Computed values

According to DFT-r2SCAN, an As substitutional on O (As_{O}) (site 2 of 2) in tetragonal Nb4O5 in P42/nmc (1 out of 20) has a substitution energy E_sub of 7.24 eV.
According to DFT-PBEsol, a Cs substitutional on Ba (Cs_{Ba}) in monoclinic TaBiBa2O6 (1 out of 6) has a substitution energy E_sub of 3.47 eV.
At the DFT-HSE06 level, Ir substituting for Sb (3-fold site) in Sb4Te3 in R-3m (1 in 16) (remark: doubtful: it includes the strain energy of another functional's geometry) shows a substitution energy E_sub of 0.51 eV.
At the SOGGA11 level, a Fe substitutional on Ni (Fe_{Ni}) in orthorhombic NiMgO2 in Pmmm (1 out of 8) (remark: doubtful: it includes the strain energy of another functional's geometry) shows a substitution energy E_sub of -0.24 eV.
At the rSCAN level, a Ga substitutional on Pt (Ga_{Pt}) in trigonal PtSSe in P-3m1 (1 out of 8) (remark: doubtful: it includes the strain energy of another functional's geometry) shows a substitution energy E_sub of -0.06 eV.
According to DFT-PBEsol, Ni substituting for Pd (12-fold site) in Pd5AgSi in P4/mmm (1 in 20) has a substitution energy E_sub of 0.70 eV.
At the MS-B86bl level, a Bi substitutional on Si (Bi_{Si}) in cubic trinickel silicide in Pm-3m (1 out of 8) shows a substitution energy E_sub of 3.23 eV.
According to DFT-PBEsol, Ag substituting for Cd in Cu2CdGeS3Se in Cm (1 in 4) has a substitution energy E_sub of 0.99 eV.
According to WC, a Ta substitutional on Zn (Ta_{Zn}) in stannite-type ZnCu2GeTe4 (1 out of 4) (remark: doubtful: it includes the strain energy of another functional's geometry) has a substitution energy E_sub of 1.82 eV.
At the r²SCAN+SOC level, a Cd substitutional on Sb (Cd_{Sb}) (9-fold site) in hexagonal Pd6BaSb4 in P-6m2 (1 out of 12) shows a substitution energy E_sub of 0.43 eV.
According to PET-OMat-S (machine-learned potential), a Sb substitutional on Ti (Sb_{Ti}) in B2 CoTi in Pm-3m (1 out of 16) has a substitution energy E_sub of 0.36 eV.
According to DFT-HSE06, a Ge substitutional on Sb (Ge_{Sb}) in A15 V3Sb (1 out of 8) has a substitution energy E_sub of -0.38 eV.
According to DFT-HSE06, a Ni substitutional on Sn (Ni_{Sn}) in hexagonal SnCu3 in P63/mmc (1 out of 6) (remark: doubtful) has a substitution energy E_sub of 0.97 eV.
According to DFT-PBEsol, a Br substitutional on Se (Br_{Se}) (site 2 of 2) in rhombohedral GaY8Se4S3 in R-3m (1 out of 8) has a substitution energy E_sub of 1.17 eV.
According to DFT-HSE06, Te substituting for Se (site 4 of 4) in SnGe3Se8 in C2 (1 in 24) has a substitution energy E_sub of 0.44 eV.
According to DFT-r2SCAN, a Lu substitutional on La (Lu_{La}) (7-fold site) in orthorhombic BiLa3O7 in Cmcm (1 out of 12) has a substitution energy E_sub of -0.12 eV.
At the DFT-PBEsol level, a Ga substitutional on Nb (Ga_{Nb}) in hexagonal Au2Nb in P6/mmm (1 out of 9) (remark: doubtful) shows a substitution energy E_sub of 1.10 eV.
At the SevenNet-l3i5 (machine-learned potential) level, a Zr substitutional on La (Zr_{La}) in hexagonal Ag6La2Ca in P6/mmm (1 out of 6) shows a substitution energy E_sub of 1.49 eV.
At the SG4 level, Pt substituting for Au in Ti3Ni2Au3 in P-62m (1 in 9) (remark: doubtful: it includes the strain energy of another functional's geometry) shows a substitution energy E_sub of -0.79 eV.
According to DFT-PBEsol, C substituting for N (site 2 of 6) in TaW4MoN6 in P3m1 (1 in 24) has a substitution energy E_sub of 1.54 eV.
At the r²SCAN+rVV10 level, an As substitutional on S (As_{S}) in cubic Ag4TeO4S in P213 (1 out of 4) shows a substitution energy E_sub of 1.91 eV.
According to DFT-r2SCAN, a Ni substitutional on Cu (Ni_{Cu}) in orthorhombic CuNpCsS3 in Cmcm (1 out of 6) (remark: doubtful: it includes the strain energy of another functional's geometry) has a substitution energy E_sub of 0.45 eV.
At the MACE-MPA-0 (machine-learned potential) level, Sb substituting for Sn in PtPd9Sn2 in P4/mmm (1 in 8) shows a substitution energy E_sub of 0.32 eV.
According to r²SCAN+D3(BJ)-ATM, a Sb substitutional on Ca (Sb_{Ca}) in sodalite-type tetracalcium trialuminate (1 out of 8) has a substitution energy E_sub of 6.75 eV.